When AuGeSe3 [C2/m] is calculated with r2SCAN+rVV10, the mean atomic volume is 25.2 Å³ per atom.

We ran r2SCAN on Ta6VRu5 [Cmmm] and found that its mean atomic volume is 15.6 Å³ per atom.

We ran r2SCAN on SrMgIn [P-62m] and found that its mean atomic volume is 30.7 Å³ per atom.

When hexagonal Al$_{6}$Pd$_{4}$Sr [#187] is calculated with r2SCAN, the mean atomic volume is 17.2 Å³ per atom.

When tetragonal Cu$_{5}$MgSc$_{4}$ [#123] is calculated with r2SCAN, the mean atomic volume is 16.7 Å³ per atom.

When rhombohedral PuAcLi$_{2}$O$_{6}$ [#148] is calculated with r2SCAN+U, the mean atomic volume is 13.9 Å³ per atom.

We ran r2SCAN+U on Fe5Ti3O12 [P1] and found that its mean atomic volume is 10.5 Å³ per atom.

We ran r2SCAN on orthorhombic Rh$_{5}$Fe$_{2}$V [#55] and found that its mean atomic volume is 13.6 Å³ per atom.

We ran r2SCAN on hexagonal ZnPd$_{5}$ [#189] and found that its mean atomic volume is 14.7 Å³ per atom.

When monoclinic C$_{20}$H$_{12}$MnN$_{2}$O$_{4}$ [#15] is calculated with r2SCAN+rVV10, the mean atomic volume is 10.2 Å³ per atom.

When monoclinic C$_{10}$H$_{14}$O$_{4}$ [#5] is calculated with r2SCAN+rVV10, the mean atomic volume is 7.8 Å³ per atom.

We ran r2SCAN on hexagonal Ge$_{2}$TaNbS$_{4}$ [#187] and found that its mean atomic volume is 19.6 Å³ per atom.